Computed values

tetragonal Ga5P2As2Sb [I-4m2] | HISS+SOC | theoretical band-gap energy 1.46 eV
triclinic Ga2Al2S2TeSe3 [P1] | hybrid DFT (HSE06) (remark: doubtful: it includes the strain energy of another functional's geometry) | GaAlSSe2–GaAlSTe2 mixing energy (Cc endmembers as reference) 4.061 meV atom⁻¹